Calculated properties

r²SCAN predicts that the GaSc3N (110) surface (space group Pm-3m) (outermost layer half a layer of Sc, subsurface ScGaN) has a work function of 2.69 eV.
r²SCAN gives the epsilon-Al8Fe5 (100) surface (outermost layer 4 Al, subsurface 2 Fe) a work function of 4.06 eV.
r²SCAN predicts that the (100) surface of GdB6 (gadolinium hexaboride) (space group Pm-3m) (outermost layer half a layer of Gd, subsurface B) has a work function of 4.30 eV. In experiments on GdB6 (Pm-3m), the work function is 2.55 eV.
r²SCAN gives the Sn3Gd8O8 (100) surface (space group C2/m) (outermost layer Sn, subsurface O) a work function of 3.30 eV.
r²SCAN gives the Al18W2Mg3 (110) surface (space group Fd-3m) (outermost layer Mg2WAl3 (out of Mg2WAl4), subsurface 3 Al) a work function of 3.98 eV.
r²SCAN gives the GaIr2LaCa (011) surface (space group Imm2) (outermost layer half a layer of Ga, subsurface Ir and La) a work function of 3.54 eV.
r²SCAN gives the D019 yttrium trialuminide (10-10) surface (outermost layer Y, subsurface Al) a work function of 3.30 eV.
r²SCAN predicts that the C15 Co2Ta (111) surface (space group Fd-3m) (outermost layer 3 Co, subsurface Ta) has a work function of 5.03 eV.
r²SCAN gives the (110) surface of Mo2FeB2 (space group P4/mbm) (ending in half a plane of B over Mo) a work function of 4.57 eV.
r²SCAN gives the ZnRh5Sc2B2 (210) surface (space group P4/mbm) (outermost layer Rh2B2, subsurface Rh) a work function of 4.73 eV.
r²SCAN predicts that the (110) surface of NdRh3Si2 (space group Imma) (ending in half a plane of Rh over Si) has a work function of 4.28 eV.
r²SCAN predicts that the SnCuMg (111) surface (space group F-43m) (outermost layer Mg, subsurface Cu) has a work function of 2.86 eV.
r²SCAN+rVV10 predicts that the Cu3O2AsF6 (110) surface (space group C2/m) (outermost layer O, subsurface 2 Cu) has a work function of 5.87 eV.
r²SCAN gives the Rh5TiMg2B2 (210) surface (space group P4/mbm) (outermost layer Mg, subsurface Mg and TiRh3) a work function of 3.95 eV.
r²SCAN predicts that the IrSr2 (110) surface (space group Fm-3m) (outermost layer IrSr2, subsurface IrSr2) has a work function of 2.83 eV.
r²SCAN predicts that the InCu (10-11) surface (space group P6/mmm) (outermost layer half a layer of Cu, subsurface In) has a work function of 4.20 eV.